r²SCAN on HSE06 geometries gives the C(O)–C(O) complex in quartz (O2Si) in P3221, No. 154 (charge -1, spin 1/2, about C1 symmetry, nucleus: Si with 3 O at 1.63 to 1.66 Å and 1 C at 1.81 Å, 1.81 Å from the atom with the most spin) an atomic spin population (Voronoi partitioning) of 0.044 electrons. r²SCAN+rVV10 predicts that the reaction BCl3(g) + H* → BCl2* + HCl(g) (exchange with a surface group; the two bonds swap partners) at a surface Ge atom on H-passivated Ge(001)-(2×1) (2.56 nm² surface cell) (remark: not checked against measurements) has an adsorption energy of the reactant before it reacts (negative values mean binding) of -0.30 eV, an energy of reaction between isolated reactants and isolated products of 0.51 eV, an energy change from separated reactants to products still adsorbed on the surface of 0.31 eV and a desorption energy of the volatile product of 0.21 eV. PBEsol (partly with r²SCAN force constants) + T-matrix and Boltzmann transport gives the point defect W(C) in 4H-CSi in P63mc, No. 186 (4H phase, hexagonal carbon site, charge state 0, W displaced on relaxation as in a vacancy-interstitial pair, defect density 1e20 cm^-3, averaged over crystal directions) (remark: the same calculation in r2SCAN missed its lab check; from a small supercell, whose images affect the defect strongly) a κ_lat(200 K) of 132 W/(m K), a κ_lat(400 K) of 77.1 W/(m K) and a κ_lat(600 K) of 58.7 W/(m K). ωB97M-V//PBE0-D3(BJ) predicts that the gas-phase reaction LaH3 + NH3 → LaH2(NH2) + H2 (remark: not checked against measurements) has an enthalpy of reaction at 298 K of -105.8 kJ mol⁻¹, a Gibbs energy change on reaction at 298 K and 1 bar of -103 kJ mol⁻¹, a Gibbs energy change on reaction at 500 K and 1 bar of -102 kJ mol⁻¹ and a Gibbs energy change on reaction at 700 K and 1 bar of -103 kJ mol⁻¹. r²SCAN+rVV10 predicts that the reaction [C6H6N]* + MoOF4 → F* + [C6H6N]MoOF3 at a full inhibitor layer of aniline (bound by aniline + OH* → C6H6N* + H2O; 4.5 per nm²) on amorphous Al2O3 with 7.2×10¹⁴ OH/cm² (1.11 nm² supercell) (remark: not checked against measurements; in the adsorbed product the ligand only bridges to the surface; one patch of a glass that a learned potential made; the slab has a lower form) has a reaction energy from the separated reactants to the adsorbed products of -0.89 eV. r²SCAN+rVV10 gives Ga,Nb-codoped polar orthorhombic ZrO2 (Pca2₁) with 3.12% Ga and 3.12% Nb on the cation sites (unstressed, one Zr30GaNbO64 SQS, +P to −P along the lowest unconstrained path located, 32 f.u. switched) a transition-state cell volume normalized per cation site of 33.84 Å3 and a theoretical energy gap (at the transition state) of 3.80 eV. B3LYP-D4/C-PCM gives the fifth transition state in the aqueous cleavage of the Si-N bond of Si(NH2)F2-N(SiH3)2 (a cluster model of silicon nitride) by H3PO4 (3 further explicit waters, etchant at 1 mol/L, associative path; at this point: H transfer) an interatomic distance r(Si-N) for the bond to the departing group of 1.963 Å and an absolute value of the imaginary frequency of 538 cm-1. PBE0-D3(BJ) on r²SCAN+rVV10 geometries gives the reaction Si-Si + HF → Si-F + H-Si of one molecule with one Si-Si bond in non-crystalline SiOₓ of composition x = 1.5 (Si44O66 cell) (breaking one 2.42 Å bond picked to give a low-energy transition state, where the target Si bonds to 2 O and 2 Si and the outgoing Si to 2 O and 2 Si, making angles of 101°, 105° and 125° with the bond being broken) (remark: the glass is a bond-switching model) a theoretical electronic gap of the cell at k = 0 before the gas molecule enters of 4.65 eV, a theoretical supercell band gap at Γ with the unreacted molecule nearby of 4.64 eV, a theoretical E_LUMO − E_HOMO at Γ for the TS cell of 4.89 eV and a theoretical product-state energy gap of the cell at the Gamma point of 4.87 eV. optB88-vdW//r²SCAN+rVV10 predicts that the reaction HfI4 → HfI3* + I* at a full inhibitor layer of acetylacetone (enol) (bound by Hacac → C5H7O2* + ½ H2; 2.5 per nm²) on bare ruthenium(0001) (1.57 nm² supercell) (remark: not checked against measurements; from a constrained structure, not a true saddle; the inhibitors move aside, over an unknown barrier) has a transition-state energy referenced to the reactants at infinite separation of -2.10 eV and a change in transition-state energy on inhibition, inhibited minus uninhibited, most favourable site on each surface of 2.54 eV. r²SCAN-D4//PBE0-D3(BJ) gives the gas-phase reaction InMe3(NHMe2) → InMe3 + HNMe2 (remark: this method missed its lab check) a bond dissociation enthalpy (BDE) at 298 K of 77.8 kJ mol⁻¹. one-shot HSE06 on r²SCAN+rVV10 orbitals and geometries gives a (111) slab in vacuum with 4 cation layers cleaved from bulk cubic HfO2 (space group P-43m) (clean slab with symmetry constraints) (remark: not checked against measurements; keeps its phase only while its symmetry is held; the k-mesh can miss a band edge) an E_vac − E_VBM at the surface with the higher E_vac of 7.84 eV, an ionization energy (IE) on the side with the lower vacuum energy of 7.79 eV, an electron affinity (EA) at the higher-vacuum-level face of 2.10 eV, an electron affinity relative to the lower of the film's two vacuum levels of 2.05 eV and a theoretical energy gap (counting any surface states) of 5.74 eV. scalar-relativistic ωB97M-V gives a single gas-phase pair of neutral Ca and Fe atoms (pair energy minus the sum of the isolated-atom energies, lowest state found) (remark: not checked against measurements) a pair potential V(r) at r = 1.1 Å of 37.86 eV, a pair potential V(r) at r = 1.2 Å of 23.65 eV, a pair potential V(r) at r = 1.3 Å of 14.84 eV, a pair potential V(r) at r = 1.4 Å of 9.380 eV, a pair potential V(r) at r = 1.5 Å of 5.979 eV and a pair potential V(r) at r = 1.6 Å of 4.065 eV. harmonic transition-state theory on rev-vdW-DF2 predicts that the reaction MoH2Cp2* + H* → MoH2(Cp)* + CpH* on Mo(110) precovered with 11.4 H per nm² (1.75 nm² cell) (remark: this method missed its lab check on clean surfaces' barriers; an adsorbed state may be short-lived; the barrier may be far too high, as the path may not begin at the reactant's lowest pose; the barrier may be too low, as DFT didn't follow the whole path; DFT didn't follow the whole path; may be too fast, as any rise to the separated fragments isn't counted) has a log10 of the forward rate constant in s⁻¹ at 200 °C, per site at unit coverages of -5.5, a log10 of the forward rate constant in s⁻¹ at 300 °C, per site at unit coverages of -2.2 and a log10 of the forward rate constant in s⁻¹ at 400 °C, per site at unit coverages of 0.1. DFT-LDA gives rutile-type TiO2 with 2 Te substituted for Ti per 8 formula units (one SQS supercell relaxed to zero stress, Cm symmetry, parent rutile axes, a ≤ b) (remark: the same calculation in r2SCAN+rVV10 missed its lab check; the cell is polar, so this may be a frozen ferroelectric's response; undoped rutile TiO2 comes out much too soft) a soft-mode frequency (E ∥ a) of 57 cm-1, a soft phonon frequency for polarization along b of 57 cm-1, a soft-mode wavenumber along c of 57 cm-1, a proportion of the ionic dielectric response along a arising from the soft phonon of 0.24, a relative weight of the soft mode in the phonon part of the permittivity (E ∥ b) of 0.24 and a relative weight of the soft mode in the phonon part of the permittivity (E ∥ c) of 0.18. RPBE gives the hcp Ru(0001) / Lu-terminated C15 Al2Lu(111) junction (ordered bottom → top, 4:1 lateral supercell, strained ≤0.4%, close-packed directions in parallel) (remark: the same calculation in r2SCAN missed its lab check; an idealized interface) a Ru/Al2Lu work of adhesion, Ru lower and Al2Lu upper of 3.60 J m⁻². r²SCAN gives H interstitial in 4:2:3 (In:Ga:Zn) amorphous In-Ga-Zn oxide (number of atoms: 168, sample index: 1) (remark: a learned potential made the glass; the activation energy is too high, to judge by measurements) a minimax barrier for long-range diffusion starting at the lowest-energy site, charge state +1 of 1.50 eV.